Computed values

Crystal  Space group  System  Functional  Remark  Result
pristine Ru(0001)  -  Cl atom (bonded to Si, and to Ru of the surface; one of 3 alike) of intact adsorbed SiHCl3, θ = 0.99 nm⁻²  r2SCAN+rVV10  at best metastable, as a reacted form is lower  Cl-Si bond distance 2.04 Å; bond length between adsorbate Cl and surface Ru 2.68 Å; Δz above the uppermost heavy atom of the adsorbate-free surface 2.7 Å
RhLa  Cmcm, orthorhombic  a < c < b  r2SCAN + Boltzmann transport with electron-phonon scattering  this method missed its lab check  a-axis phonon-limited resistivity at 295 K 31.3 μΩ-cm; electron-phonon resistivity at 295 K along [010] 46.2 μΩ-cm; phonon-limited electrical resistivity along c at 295 K 19.4 μΩ-cm; phonon-limited electrical resistivity at 295 K from the direction-averaged conductivity 28.5 μΩ-cm; electron mean free path at 295 K, ρλ/ρph 9.70 nm
a single Cu adatom at an A step (with a square microfacet), with Bi in every second site of its edge, of Cu(111)  -  -  PBEsol  the same calculation in r2SCAN+rVV10 missed its lab check on barriers; the adatom is metastable, as it's lower once it enters or rearranges the surface; the added element's arrangement is assumed  migration barrier on the upper terrace, by hopping 0.071 eV; barrier to adatom hopping along the ascending step edge, on the lower terrace side 0.262 eV; step-down diffusion barrier via the hopping mechanism, relative to the upper-edge site 0.861 eV; Ehrlich–Schwoebel barrier for hopping (step-descent saddle energy minus terrace saddle energy) 0.789 eV; energy barrier for an adatom at the upper step edge to descend by exchange with a step-edge atom 0.407 eV; additional step-edge barrier for exchange descent, taken as descent saddle energy minus terrace saddle energy 0.336 eV
the reaction MoO2Cl2* + B* → MoO2Cl* + BCl* on Mo(111)  -  -  harmonic transition-state theory on optB88-vdW//rev-vdW-DF2  the same calculation in rev-vdW-DF2 missed its lab check on barriers; the barrier may be too low, as DFT didn't follow the whole path  200 °C forward rate constant per site at unit coverages, log10(k/s⁻¹) 4.0; 300 °C forward rate constant per site at unit coverages, log10(k/s⁻¹) 5.6; 400 °C forward rate constant per site at unit coverages, log10(k/s⁻¹) 6.6; log10 kb (s⁻¹ per site, unit coverages) at 300 °C 6.9
cobalt disilicide  Fm-3m, cubic  freestanding 1.64-nm-diameter nanowire oriented along the [100] direction, 90 atoms/cell, cell formula Co30Si60  r2SCAN  not checked against measurements; partly reconstructed from the ideal cut  energy per atom relative to the bulk crystal at 0 K 0.413 eV per atom; effective surface energy γ_eff at 0 K (excess energy per nominal area) 2.18 J m-2
amorphous In-Ga-Zn oxide (In:Ga:Zn = 5:1:6)  -  O atom (bonded to 2 In and 2 Zn at 2.06 to 2.14 Å), defect-free, quenched sample 1  LAK on r2SCAN geometries  such values missed their lab check; a learned potential made the glass  ¹⁷O quadrupole coupling constant (C_Q) -2.66 MHz
substitutional Cu on the Ru site in amorphous Ru46W28N26  -  averaged over sites  r2SCAN  not checked against measurements; a learned potential made the glass; only 2 sites gave a value; sites were chosen for an easy hop of the host's atom  energy gained on bringing a Ru vacancy from far away to a neighbouring site 0.20 eV
the aqueous cleavage of the Si-O bond of Si(OH)2F-OSiH3 (a cluster model of SiO2) by HF2⁻ with NH4⁺  -  3 further explicit waters, etchant at 1 mol/L, its parts already together, associative path  ωB97M-V/C-PCM//B3LYP-D4  this method missed its lab check  ΔG‡(25 °C, largest rise from reactants or any earlier minimum) 39.7 kJ mol⁻¹; log10(k_Eyring/s⁻¹) per bond at 25 °C with 1 mol/L pre-associated etchant 5.8
low-density non-crystalline InGaZnO4 (mass density 5.24 g/cm³)  -  O atom (bonded to 2 In and 1 Zn; 2.77 Å from the defect) at an O vacancy holding two H (charge 0; as two H on metals; the missing O was bonded to 1 In, 1 Ga and 1 Zn; nearest metals Ga at 1.7 Å, Zn at 1.8 Å, In at 2.7 Å, Zn at 2.8 Å and In at 3.5 Å)  HSE06 on r2SCAN geometries  such values missed their lab check; a learned potential made the glass; the sign means little, as η is near 1  ¹⁷O quadrupole coupling constant (C_Q) -6.08 MHz
clean TiN(100)  -  reaction Ru(dmbd)(CO)3 → Ru(dmbd)(CO)2* + CO* (Ru(dmbd)(CO)3 = tricarbonyl(2,3-dimethylbutadiene)ruthenium) at a full inhibitor layer of acetylacetone (enol) (bound by Hacac → C5H7O2* + ½ H2; 3.4 per nm²), surface cell area 1.78 nm²  rev-vdW-DF2//r2SCAN+rVV10  not checked against measurements; from a constrained structure, not a true saddle  transition-state level, with the zero of energy at the separated reactants 3.63 eV; shift of the transition-state energy by the inhibitor, inhibited less uninhibited surface, each at its best site 4.19 eV
amorphous Ga-Zn mixed oxide with a molar Ga-to-Zn ratio of 1:1  -  O atom (bonded to 2 Ga and 1 Zn at 1.81 to 1.91 Å), sample 1, generated by quenching, no defect introduced  r2SCAN  such values missed their lab check; a learned potential made the glass  ¹⁷O quadrupole coupling constant (C_Q) 5.68 MHz; quadrupolar asymmetry 0.45
bare W(110) surface  -  reaction Zr(NMe2)4 → C8H23N4Zr* + H* (by C-H scission; Zr(NMe2)4 = tetrakis(dimethylamido)zirconium) at a full inhibitor layer of aniline (bound by aniline → C6H6N* + ½ H2; 2.0 per nm²), 10 Pa gas pressure, 1.48 nm² cell  transition-state theory on optB88-vdW//r2SCAN+rVV10  not checked against measurements; its electronic state is in doubt; with estimated vibrations  Arrhenius Ea of the reaction from the adsorbed state at 250 °C 0.44 eV; log10(k/s⁻¹) from the adsorbed state at 250 °C 3.7
MoF6 + AlH3 → MoHF5 + AlH2F (gas-phase ligand exchange)  -  -  transition-state theory with Eckart tunneling on ωB97M-V//ωB97X-D3(BJ)  not checked against measurements; overstated, as the saddle lies below the reactants  log10 of the high-pressure-limit rate constant (cm³ molecule⁻¹ s⁻¹) at 100 °C -12.4; log10 of the high-pressure-limit rate constant (cm³ molecule⁻¹ s⁻¹) at 200 °C -12.3; log10 of the high-pressure-limit rate constant (cm³ molecule⁻¹ s⁻¹) at 300 °C -12.3; log10 of the high-pressure-limit rate constant (cm³ molecule⁻¹ s⁻¹) at 400 °C -12.3
gaseous OsH3⁺  -  triplet, cation of: osmium trihydride  r2SCAN-D4//ωB97X-D3(BJ)  the singlet is spin-contaminated, so the true gap is probably about twice this  E(singlet) − E(triplet) 0.30 eV
germanium  -  substitutional Se (Se_Ge), total magnetic moment 0 μB for q = +2 and 1 μB for q = +1  HSE06  -  generalized coordinate change ΔQ, charge states +2/+1 0.71 amu^½ Å; maximum ionic displacement between the +2 and +1 charge states 0.02 Å
SiH4 adsorbed on a free monolayer of WSe2  -  coverage 0.66 per nm², intact  RPBE-D3//r2SCAN+rVV10  not checked against measurements  electronic adsorption energy ΔE_ads, exothermic negative -0.23 eV
(-111)-oriented monoclinic HfO2 after surface hydroxylation (2.3 × 10¹⁴ terminal and 2.3 × 10¹⁴ bridging OH groups/cm²)  -  Si atom (bonded to C and 3 Cl, and to O of the surface) of intact adsorbed Si(nPr)Cl3, θ = 0.76 nm⁻²  HSE06 ΔSCF on r2SCAN+rVV10 geometries  its lab check passed, but had no case like this; at best metastable, as a reacted form is lower  binding energy Eb of the silicon 2p3/2 level with respect to the vacuum level of the surface without adsorbates (calibrated to one measured line) 108.12 eV
gaseous SnMe2Br⁻  -  singlet, anion of: bromodimethyltin  ωB97X-D3(BJ)  -  Sn–C interatomic distance (central atom to ligand) 2.212 Å; distance between the tin and bromine atoms 2.671 Å; Br–Sn–C angle 93 degrees; carbon–tin–carbon angle 93 degrees
gallium nitride  -  Ga vacancy (V_Ga), M_tot = 0 μ_B at q = +1, M_tot = 1 μ_B at q = 0, metastable state at q = 0  DD-r2SCAN  the spin is unsure; may be a broken-symmetry spin state  (1+/0) thermodynamic transition level above the valence band edge 1.09 eV; (1+/0) thermodynamic transition level below the conduction band edge 2.60 eV
Ta2N  P-31m  F trapped at a vacancy of N, the lowest of the inequivalent N sites, F next to 4 Ta and 2 N  r2SCAN  not checked against measurements; includes the vacancy's move to another kind of site  Eb of interstitial F to the vacancy (no ZPE, Eb > 0 for attraction) 0.90 eV; interstitial F–vacancy binding energy including zero-point energy (positive = attractive) 0.90 eV
formation of Al(C2H4)(C2H5)2 and CH4 from Al(C2H5)3 and CH3 via gas-phase abstraction  -  -  PBE0-D3(BJ)//ωB97X-D3(BJ)  -  enthalpy of reaction at 298 K -82.3 kJ mol⁻¹
[CoF2(OH)(H2O)]⁻(aq)  -  tetrahedral, quartet  ωB97M-V/SMD//B3LYP-D4 with no outer waters  -  IAO partial charge of Co 1.42 e; ⟨q_IAO⟩ of the F ligands -0.85 e; hydroxide ligand IAO charge -0.80 e; intrinsic atomic orbital (IAO) charge of the aqua ligand 0.08 e; max q_IAO(H) 0.433 e; Co atomic spin density 2.77
S substituting for Ru at the metastable form of the coincidence interface of RuAl(110) with O-terminated α-quartz SiO2(0001)  -  Ru-site substitutional solute 0.7 Å off the interface plane, 1 solute per 1.26 nm², 10:6 surface-cell ratio, 0° in-plane rotation, SiO2 under 1.1% and -1% strain  r2SCAN  not checked against measurements; an idealized interface, with no sites tried inside the SiO2; the partner has distorted; the clean interface may be only metastable; a lower, rearranged form isn't counted; the host has moments that may be an artifact; the interface was relaxed in a higher electronic state; the solute relaxes over 1 Å off that site  segregation energy relative to a substitutional site in bulk RuAl (negative = favorable segregation) -2.49 eV
amorphous InGaZnO_x (In/Ga/Zn molar ratio 1/3/6)  -  O atom (neighbours Ga at 1.82 Å (which has 4 O), Ga at 1.88 Å (3 O), Zn at 1.94 Å (4 O); 2.79 Å from the defect) at an O vacancy holding one H (charge +1; as H on metal; the missing O was bonded to 2 Ga and 2 Zn; nearest metals Ga at 1.8 Å, Ga at 2.3 Å, Zn at 2.3 Å, Zn at 2.5 Å and Zn at 3.2 Å)  r2SCAN  such values missed their lab check; a learned potential made the glass  ¹⁷O quadrupole coupling constant (C_Q) 5.22 MHz; quadrupolar asymmetry 0.62
Ru_6 supported on bare W2N(001) with the tetragonal β-Mo2N structure  -  lowest-energy 3D or upright configuration  PBEsol  the surface is metastable, as it has a lower form  shortest Ru-Ru distance in the cluster 2.42 Å; shortest distance to a surface N atom 1.97 Å; Bader charge transfer from the cluster to the support (positive when the cluster loses electrons) -1.46 e; cluster-projected net spin moment, Hirshfeld scheme 0.0 μB; adhesion energy relative to the free cluster frozen in its supported geometry (positive = bound) 21.29 eV
CH3N(CH2)CHCHNCH3(ads) on CoSi(100) with Co/Si termination  -  -  RPBE//rev-vdW-DF2  the same calculation in rev-vdW-DF2 missed its lab check  ΔE_form with CH4, NH3 and H2 gases as the energy reference 7.02 eV
amorphous InGaZnO_x (In/Ga/Zn molar ratio 2/1/1)  -  In atom (bonded to 5 O; 3.71 Å from the defect) at interstitial H (charge +1; as a hydroxyl; nearest metals In at 2.7 Å, In at 2.7 Å, In at 2.8 Å, In at 3.2 Å and Ga at 3.4 Å)  r2SCAN  such values missed their lab check, which had only other elements; a learned potential made the glass  ¹¹⁵In nuclear quadrupole coupling constant (C_Q) 169 MHz; quadrupolar asymmetry 0.50
(01-12) face of α-AlF3 after addition of one AlF3 formula unit  -  reaction Al(CH3)2* + F* → AlF(CH3)2(g) at the added Al atom (originally bonded to 5 F), 1.92 nm² supercell  r2SCAN+rVV10  not checked against measurements  energy to desorb the etch product 2.94 eV
aluminum nitride  -  interstitial Cr diffusion, path: the lowest for long-range travel within one plane, charge 0  r2SCAN  a change of spin could lower the barrier; the supercell may bias an open shell's anisotropy; not checked against measurements  ∂Em/∂ε_biax in the (001) plane, tensile strain positive 36 meV/%; smallest signed change in migration barrier per unit tensile strain over all orientations, uniaxial stress along [100] -4 meV/%; max. dE_m/dε over orientations (uniaxial stress ∥ [100], tensile ε > 0) 45 meV/%
amorphous In-Ga oxide (In:Ga = 3:1)  -  O atom (bonded to 3 In and 1 Ga; 3.87 Å from the defect) at an O vacancy holding two H (charge 0; as two H on metals; the missing O was bonded to 1 In and 2 Ga; nearest metals Ga at 1.9 Å, Ga at 2.0 Å, In at 2.3 Å, In at 3.2 Å and Ga at 3.2 Å)  LAK on r2SCAN geometries  such values missed their lab check; a learned potential made the glass  ¹⁷O quadrupole coupling constant (C_Q) -2.06 MHz
H-terminated Si(100)-(2×1), one H per surface dimer atom  -  TiI4 adsorbed, 10 Pa gas pressure, 1.18 nm² cell  transition-state theory on HSE06-D3(BJ)//r2SCAN+rVV10  not checked against measurements  log₁₀ of the equilibrium fractional surface coverage of the undissociated molecule at 250 °C, reactions excluded -6.6
Si-site S at the commensurate tetragonal WSi2(110)/TiN(111) heterointerface, Ti-terminated on the TiN side  -  substitutional at the most loosely packed Si site, 0.71 nm² per solute, 4:9 supercell matching, rotation 0.2°, in-plane strain in TiN of 1.2% and 0.4%  r2SCAN  not checked against measurements; an idealized interface, with no sites tried inside the TiN  segregation energy relative to a substitutional site in bulk WSi2 (negative = favorable segregation) -1.02 eV